Task: estimate the MACE-MPA-0 (machine-learned potential) result for SrCu2Ag3 in R3m (remark: doubtful: the cell and its end members may not have kept one structure).
Answer: energy of mixing from SrAg5 and SrCu5 in the F-43m structure 94.37 meV/atom